## CuPt₆Mn [Fm3̄m, cubic]
r²SCAN results
net magnetic moment μ: 0.00 Bohr magnetons per atom

## Y2Co17 [R-3m]
r2SCAN+DMFT at 600 K with a fixed double counting, paramagnetic, with an assumed rate for phonons results
dc resistivity ρ at T = 600 K (DMFT): 64.4 uOhm cm

## Sn₂Zn₂SbP₃ [C2, monoclinic]
r2SCAN+rVV10 results
D_calc: 4.98 g/cm³
formation energy with respect to competing phases: 32 meV per atom
cohesion energy: 3.14 eV per atom

## SrMgCrF7 [P21/c]
r2SCAN+U results
atomic volume: 12.1 A^3/atom

## Bi₂S₃ [R3̄m, rhombohedral], (0001) facet
r2SCAN+D4 results
valence band maximum below the vacuum level: 6.43 eV

## PtTi₃C [Cmcm, orthorhombic]
r2SCAN, intrinsic part, bands filled at 300 K results
intrinsic spin Hall conductivity calculated with r²SCAN: -10 ħ/e S/cm
unconventional spin Hall conductivity (r²SCAN, spin polarisation along the spin flow): 188 ħ/e S/cm

## InHf4N3 [R3m]
r²SCAN results
atomic volume: 14.1 A^3/atom

## Mg2CdSeS2 [Cmc21]
HSE results
calculated energy band gap: 3.45 eV